| Formula | Case | Functional | Remark | Result |
|---|---|---|---|---|
| Cl-covered Si(001)-2×1 | reaction H2(g) + Cl* → H* + HCl(g) (exchange with a surface group; the two bonds swap partners) at a surface Si atom, 2.36 nm² cell | RPBE//r2SCAN+rVV10 | not checked against measurements | adsorption energy of the reactant before it reacts (negative values mean binding) 0.01 eV; reaction energy with both reactants and products at infinite separation 0.49 eV; reaction energy to the adsorbed product state, referenced to the separated reactants, before desorption 0.54 eV; energy cost of desorbing the gaseous product from the surface -0.05 eV |
| Si₀.₅Ge₀.₅(100)(2×1) with two H per dimer (one on each atom) | etch step (*Ge)Si(OH)3 + H2O(g) → *GeH + Si(OH)4(g) (H2O breaking the last Si-Ge back bond; once the site has reacted with 2 H2O), at the Si atom initially coordinated to three O at 1.63, 1.64 and 1.64 Å and one Ge at 2.39 Å, breaking the 2.39 Å bond, 1.22 nm² supercell | HSE06-D3(BJ)//r2SCAN+rVV10 with a ωB97M-V cluster correction | not checked against measurements; one random arrangement of the alloy | ΔE_ads prior to reaction (< 0 when bound) -0.42 eV |
| α-cristobalite SiO₂(101) with 4.9 single Si-OH groups per nm² | reaction O-MoOCl3* + H2S → O-MoOCl2(SH)* + HCl (co-reactant's ligand exchange; following O-H* + MoOCl4 → O-MoOCl3* + HCl; the grafted Mo is bonded to one O of the surface), lateral cell area of 1.63 nm² | RPBE//r2SCAN+rVV10 | not checked against measurements | adsorption energy of the reactant before it reacts (negative values mean binding) -0.12 eV; reaction energy with both reactants and products at infinite separation 0.20 eV; reaction energy at the most stable site found, from separated reactants to separated products 0.18 eV; reaction energy to the adsorbed product state, referenced to the separated reactants, before desorption 0.08 eV; energy cost of desorbing the gaseous product from the surface 0.13 eV |